Calculated properties

Compound  Symmetry  System  Theory  Remark  Result
karelianite (V<sub>2</sub>O<sub>3</sub>)  -  tungsten substitutional on vanadium (W<sub>V</sub>), 1-in-16 replacement  r²SCAN  doubtful  unit cell dimension a 4.940 Å; c-axis lattice parameter 14.20 Å; average distance from the dopant site to its 6 nearest neighbors 2.053 Å; relative change in volume per atom -0.038 %
Hf2TiS2Se4  C2/m  sheet, 2 layers  rVV10  -  calculated minimum direct energy gap 0.208 eV
AuCu<sub>4</sub>In  F-43m, no. 216  cadmium substitutional on indium (CdIn), 1-in-4 replacement  r²SCAN  -  substitution energy 0.12 eV
PuSb2  Cmce  (110) surface, 4.3 Å film  PBEsol+SOC  -  net spin moment 1.57 μB/atom
CaCo<sub>2</sub>SiGe  I4mm, no. 107  -  PBEsol  -  elastic stiffness c33 173.9 GPa; elastic stiffness c44 82.19 GPa; Poisson's ratio (Voigt–Reuss–Hill average) 0.228
double perovskite Sr<sub>2</sub>InReO<sub>6</sub>  -  -  MACE-MPA-0 (machine-learned potential)  -  bulk modulus B<sub>0</sub> 130 GPa
CaAuBi  Cmc2<sub>1</sub>, no. 36  neutral missing calcium atom (VCa), calculated in a cell of 24 atoms  HSEsol  doubtful: the average over energy may be far from the value at the Fermi level itself, and can even change the other way  density of electronic states g(E) within roughly 0.4 eV on either side of the Fermi level 0.207 states/eV per atom
HfGeO<sub>4</sub>  Cmmm, no. 65  neutral missing germanium atom (VGe), calculated in a cell of 24 atoms  HSE06@PBE  -  calculated largest gap near E<sub>F</sub> 2.926 eV; calculated energy gap between occupied and unoccupied states 1.794 eV; total spin moment per cell 4 Bohr magnetons; highest spin magnetic moment among all atomic sites 0.639 Bohr magnetons
Cd<sub>2</sub>HgO<sub>3</sub> (010)  Imm2, no. 44  thickness t = 21.7 Å  r²SCAN  -  electron affinity (EA) 5.67 eV
Ti<sub>5</sub>Ni<sub>6</sub>Al (001)  Immm, no. 71  thickness t = 12.0 Å  r²SCAN  -  γ<sub>surf</sub> 2.03 J/m²
TaNb3W3Mo  R3m  Hf substituting for Ta, 1 in 4  MACE-MPA-0 (machine-learned potential)  -  substitution energy 0.46 eV
Ta<sub>3</sub>Nb<sub>5</sub>N<sub>6</sub>  Amm2, no. 38  -  PBEsol  -  E<sub>form</sub> -1.15 eV per atom